First-principles data

Compound; Space group; System; Theory; Remark; Result
InGaZnO4; P2/m; Al on Ga's site next to interstitial F, Ga and Zn ordered in rows, charge 0, spin 1/2, about C1 symmetry, nucleus: O with 1 Ga at 1.83 Å, 1 Al at 2.07 Å and 1 Zn at 2.20 Å, with the most spin; PBEsol on HSE06 geometries; -; "Fermi contact hyperfine coupling a_iso of ¹⁷O -26.5 MHz; anisotropic ¹⁷O hyperfine coupling constant b (A∥ = a + 2b) -82.8 MHz; ¹⁷O quadrupole coupling constant -7.17 MHz; local spin population from Voronoi analysis 0.531 electrons"
alpha-Al2O3; R-3c; As on Al's site, charge -1, spin 1/2, about C3 symmetry, nucleus: O with 3 Al at 1.79 to 1.89 Å, 2.59 Å from the atom with the most spin, mean of 3 alike; PBEsol on HSE06 geometries; -; "Fermi contact hyperfine coupling a_iso of ¹⁷O -27.0 MHz; anisotropic ¹⁷O hyperfine coupling constant b (A∥ = a + 2b) -6.08 MHz; ¹⁷O quadrupole coupling constant 2.61 MHz; local spin population from Voronoi analysis 0.045 electrons"
m-hafnium(IV) oxide; -; copper substituting for hafnium, charge -1, spin 1, about C1 symmetry, nucleus: O with 1 Cu at 1.92 Å and 2 Hf at 2.03 to 2.10 Å, 1.92 Å from the atom with the most spin, mean of 2 alike; PBEsol on HSE06 geometries; the ground state is unsure; "Fermi contact hyperfine coupling a_iso of ¹⁷O -28.5 MHz; anisotropic ¹⁷O hyperfine coupling constant b (A∥ = a + 2b) -14.1 MHz; ¹⁷O quadrupole coupling constant -4.66 MHz; local spin population from Voronoi analysis 0.182 electrons"
alpha-quartz silicon(IV) oxide; P3₂21, No. 154; fluorine–arsenic defect pair (Fᵢ–As_Si), charge +1, spin 1/2, about C1 symmetry, nucleus: O with 1 As at 1.68 Å and 1 Si at 1.68 Å, 2.38 Å from the atom with the most spin; DFT-HSE06; -; "Fermi contact hyperfine coupling a_iso of ¹⁷O -1.69 MHz; anisotropic ¹⁷O hyperfine coupling constant b (A∥ = a + 2b) -7.59 MHz; ¹⁷O quadrupole coupling constant -9.42 MHz; quadrupole asymmetry parameter 0.34; local spin population from Voronoi analysis 0.037 electrons; local s-channel spin population (PAW-sphere projection) 0.001 electrons"
β-gallium sesquioxide; C2/m, No. 12; vacancy–germanium defect pair (V_Ga–Ge_Ga), charge 0, spin 1, on the Ga site with 4 O at a mean 1.84 Å and the Ga site with 4 O at a mean 1.84 Å, about C2h symmetry, nucleus: O with 4 Ga at 1.88 to 2.10 Å, 2.74 Å from the atom with the most spin, mean of 4 alike; DD-PBE0 on HSE06 geometries; -; "Fermi contact hyperfine coupling a_iso of ¹⁷O -2.24 MHz; anisotropic ¹⁷O hyperfine coupling constant b (A∥ = a + 2b) -2.28 MHz; ¹⁷O quadrupole coupling constant -2.32 MHz; local spin population from Voronoi analysis 0.023 electrons"
elemental silicon; -; oxygen–nitrogen defect pair (Oᵢ–Nᵢ), charge 0, spin 1/2, about Cs symmetry, nucleus: O with 2 Si at 1.64 to 1.66 Å, part of the defect, 2.87 Å from the atom with the most spin; r2SCAN on HSE06 geometries; "this charge is never the stable one; in a test radical the isotropic part was over 25% off the all-electron value"; "Fermi contact hyperfine coupling a_iso of ¹⁷O -14.3 MHz; anisotropic ¹⁷O hyperfine coupling constant b (A∥ = a + 2b) -0.34 MHz"
hafnium zirconate; Pc, No. 7; aluminum substituting for zirconium, polar orthorhombic phase, Hf and Zr in alternate (001) planes, charge +1, spin 1, about C1 symmetry, nucleus: O with 1 Al at 2.03 Å and 2 Hf at 2.17 to 2.32 Å, with the most spin, mean of 2 alike; DD-PBE0 on HSE06 geometries; a lower, rearranged state exists; "Fermi contact hyperfine coupling a_iso of ¹⁷O -22.5 MHz; anisotropic ¹⁷O hyperfine coupling constant b (A∥ = a + 2b) -59.9 MHz; ¹⁷O quadrupole coupling constant -13.0 MHz; local spin population from Voronoi analysis 0.794 electrons"
tetragonal germanium(IV) oxide; -; hydrogen–nitrogen defect pair (Hᵢ–N_O), charge +1, spin 1/2, about Cs symmetry, nucleus: O with 3 Ge at 1.89 to 1.91 Å, 2.66 Å from the atom with the most spin, mean of 2 alike; DFT-HSE06; -; "Fermi contact hyperfine coupling a_iso of ¹⁷O -6.66 MHz; anisotropic ¹⁷O hyperfine coupling constant b (A∥ = a + 2b) -3.79 MHz; ¹⁷O quadrupole coupling constant 7.88 MHz; quadrupole asymmetry parameter 0.19; local spin population from Voronoi analysis 0.019 electrons; local s-channel spin population (PAW-sphere projection) 0.001 electrons"
zinc monoxide; -; hydrogen–nitrogen defect pair (Hᵢ–N_O), charge +1, spin 1/2, about Cs symmetry, nucleus: O with 4 Zn at 1.96 to 1.98 Å, 3.22 Å from the atom with the most spin, mean of 2 alike; DD-PBE0 on HSE06 geometries; -; "Fermi contact hyperfine coupling a_iso of ¹⁷O -4.22 MHz; anisotropic ¹⁷O hyperfine coupling constant b (A∥ = a + 2b) -3.88 MHz; ¹⁷O quadrupole coupling constant -0.44 MHz; local spin population from Voronoi analysis 0.021 electrons"
disilicon dinitride oxide; Cmc2₁, No. 36; vacancy–aluminum defect pair (V_N–Al_Si), charge -1, spin 1/2, about C1 symmetry, nucleus: O with 2 Si at 1.62 to 1.65 Å, 3.69 Å from the atom with the most spin; DD-PBE0 on HSE06 geometries; -; "Fermi contact hyperfine coupling a_iso of ¹⁷O -35.6 MHz; anisotropic ¹⁷O hyperfine coupling constant b (A∥ = a + 2b) -2.94 MHz; ¹⁷O quadrupole coupling constant -5.56 MHz; local spin population from Voronoi analysis 0.021 electrons"
monoclinic zirconium(IV) oxide; P2₁/c, No. 14; lanthanum substituting for zirconium, charge +1, spin 1, about C1 symmetry, nucleus: O with 3 Zr at 2.09 to 2.28 Å and 1 O at 2.29 Å, 2.29 Å from the atom with the most spin; r2SCAN on HSE06 geometries; "a lower, rearranged state exists; in a test radical the isotropic part was over 25% off the all-electron value"; "Fermi contact hyperfine coupling a_iso of ¹⁷O -36.0 MHz; anisotropic ¹⁷O hyperfine coupling constant b (A∥ = a + 2b) -33.1 MHz"
4H-carborundum; P6₃mc, No. 186; oxygen–oxygen defect pair (Oᵢ–Oᵢ), 4H polytype, charge -1, spin 1/2, about C1 symmetry, nucleus: O with 3 Si at 1.75 to 1.91 Å, part of the defect, 2.1 Å from the atom with the most spin; r2SCAN on HSE06 geometries; "this charge is never the stable one; in a test radical the isotropic part was over 25% off the all-electron value"; "Fermi contact hyperfine coupling a_iso of ¹⁷O -65.0 MHz; anisotropic ¹⁷O hyperfine coupling constant b (A∥ = a + 2b) -48.6 MHz"
cassiterite (tin(IV) oxide); -; tin vacancy, charge -1, spin 1/2, about C1 symmetry, nucleus: O with 3 Sn at 2.05 to 2.09 Å, 2.57 Å from the atom with the most spin; PBEsol on HSE06 geometries; the state is in doubt; "Fermi contact hyperfine coupling a_iso of ¹⁷O -10.3 MHz; anisotropic ¹⁷O hyperfine coupling constant b (A∥ = a + 2b) -8.39 MHz; ¹⁷O quadrupole coupling constant 6.21 MHz; local spin population from Voronoi analysis 0.049 electrons"
bixbyite diindium trioxide; -; vacancy–vacancy defect pair (V_O–V_In), charge 0, spin 1/2, on the In site with 6 O at a mean 2.19 Å, about C1 symmetry, nucleus: O with 4 In at 2.18 to 2.24 Å, 2.66 Å from the atom with the most spin; DFT-HSE06; this charge is never the stable one; "Fermi contact hyperfine coupling a_iso of ¹⁷O -12.1 MHz; anisotropic ¹⁷O hyperfine coupling constant b (A∥ = a + 2b) -10.8 MHz; ¹⁷O quadrupole coupling constant -0.97 MHz; quadrupole asymmetry parameter 0.77; local spin population from Voronoi analysis 0.058 electrons; local s-channel spin population (PAW-sphere projection) 0.002 electrons"